Computed values

r²SCAN with a full core hole run on amorphous-phase InGaZnO4, O atom (neighbours Ga at 1.89 Å (which has 4 O), Ga at 1.90 Å (4 O), In at 2.28 Å (6 O)), defect-free, quenched sample 5, 1 eV broadening, energy scale calibrated to ZnO's measured peak (remark: not checked against measurements; a learned potential made the glass) finished: cross section at the 1st of 3 maxima in the O K-edge NEXAFS spectrum = 1.19 Mb, O K-edge XAS peak cross-section (peak 2 of 3) = 1.08 Mb, O K-edge NEXAFS cross section at the 3rd of 3 maxima = 0.35 Mb